Simulation summary

Calculations on a Ga atom (neighbours O at 1.87, 2.01, 2.04 and 2.05 Å; H at 1.52 Å; nearest metal Ga at 3.10 Å; 1.52 Å from the defect) at an O vacancy holding two H (charge 0; as two H on metals; the missing O was bonded to 3 Ga; nearest metals Ga at 1.8 Å, Ga at 1.8 Å, Ga at 2.5 Å, Ga at 3.1 Å and Ga at 3.5 Å) in a-Ga2O3 with r2SCAN ΔSCF (remark: not checked against measurements; a learned potential made the glass) yield a gallium 2p core-level binding energy minus its mean value in the film without defects of -0.40 eV.
With DD-PBE0 on HSE06 geometries, we obtain for the vacancy–C complex (V_Si–C_Si) in β-trisilicon tetranitride (charge 0, spin 1, about C1 symmetry, nucleus: N with 2 Si at 1.63 to 1.64 Å, 2.97 Å from the atom with the most spin) (remark: the ground state is unsure) an isotropic ¹⁴N hfcc of 7.31 MHz, a ¹⁴N anisotropic hyperfine constant b (A∥ = a + 2b) of 2.03 MHz, an e²Qq/h (¹⁴N) of -0.96 MHz and a site spin magnetisation (Voronoi-cell integration) of 0.084 electrons.
With DFT (r2SCAN), we obtain for an O vacancy near the interface of amorphous Al2O3 on amorphous InGaZnO4 (5.1 Å into the amorphous Al2O3 from interface 2, at a site bonded to 3 Al) (remark: one site in one model; one charge is only metastable; includes a wider rearrangement of the stack; not converged with the cell's size; a lower structure may be missing; the same calculation in HSE06 missed its lab check) a (+2/+1) charge transition level above the a-InGaZnO4 VBM of 4.04 eV and a (+2/0) charge transition level above the a-InGaZnO4 VBM of 3.17 eV.
With DFT-PBEsol, we obtain for polar orthorhombic (Pca21) ZrO2 with Sc on 9.38% of the cation sites and V on 9.38% of the cation sites (stress-free, one quasi-random Zr26Sc3V3O64 cell) (remark: linear only in small fields) an average clamped static dielectric constant of 32.8, a clamped static relative permittivity along a (long axis) of 27.1, an ε22^S (static) of 36.7 and a static relative permittivity εr along the polar c-axis at constant strain of 34.7.
Calculations on the reaction Cu* + 2 Cl* + 2 CH4(g) → Cu vacancy + Cu(CH3)2(g) + 2 HCl(g) at a top Cu atom (originally bonded to 4 Cl) on CuCl2(001) slab (1.67 nm² cell) with r2SCAN+rVV10 (remark: this method missed its lab check on which materials etch; a lower magnetic state may exist) yield an energy of the overall reaction per atom removed of 6.70 eV.
With HSE06 on r2SCAN geometries, we obtain for a Ga atom (bonded to 4 O; 2.47 Å from the defect) at an O vacancy holding one H (charge -1; as H on metal; the missing O was bonded to 3 In; nearest metals In at 1.9 Å, In at 1.9 Å, In at 2.0 Å, Zn at 2.9 Å and Ga at 3.5 Å) in a-InGaZnO4 (cooling rate 3 K/ps) (remark: such values missed their lab check; a learned potential made the glass; metals trap two of the electrons, and in HSE06 such forms are almost never as stable as charge +1; includes a lasting rearrangement of the glass) a nuclear quadrupole coupling constant C_Q of ⁷¹Ga of 27.8 MHz.
Calculations on the reaction CH3O3S* + H2 → MeSO3H + H* at a full inhibitor layer of methanesulfonic acid (bound by MeSO3H + OH* → CH3SO3* + H2O; 3.4 per nm²) on amorphous SiO2 with 4.1 OH per 100 Å² of surface (1.45 nm² cell, gas at 10 Pa) with transition-state theory on rev-vdW-DF2//r2SCAN+rVV10 (remark: r2SCAN+rVV10 missed its lab check on layers' densities and losses; one patch of a glass that a learned potential made; the loss may only thin the layer; the slab has a lower form) yield a base-10 logarithm of the per-site net rate in s⁻¹ at 150 °C, assuming no competing reactions of -18.0, a base-10 logarithm of the per-site net rate in s⁻¹ at 250 °C, assuming no competing reactions of -14.1, a base-10 logarithm of the per-site net rate in s⁻¹ at 350 °C, assuming no competing reactions of -11.5 and a base-10 logarithm of the per-site net rate in s⁻¹ at 450 °C, assuming no competing reactions of -9.6.
With DFT-PBEsol, we obtain for H_i in an W(110)/a-HfO2/W(110) stack (1.6 Å from the electrode's outer plane at interface 1, 8.8×10¹³ per cm²) (remark: one site in one model) a Bader electron transfer from the defect to the electrode of -0.33 and a Bader charge of the H atom of -0.41 e.